First-principles data

corundum (Al₂O₃), point defect Zr_{Al}, charge -1, spin 1, about C3 symmetry, nucleus: Al with 6 O at 1.82 to 2.01 Å, 3.45 Å from the atom with the most spin, mean of 3 alike by r²SCAN on HSE06 geometries -> quadrupole coupling eQVzz/h of ²⁷Al -7.81 MHz, net spin on the atom (in its Voronoi cell) 0.004 electrons
wurtzite AlN (P63mc), O on N's site, charge 0, spin 1/2, about Cs symmetry, nucleus: Al with 4 N at 1.89 to 1.92 Å, 2.95 Å from the atom with the most spin by PBEsol on HSE06 geometries (remark: this charge is never the stable one) -> quadrupole coupling eQVzz/h of ²⁷Al -2.37 MHz, net spin on the atom (in its Voronoi cell) 0.044 electrons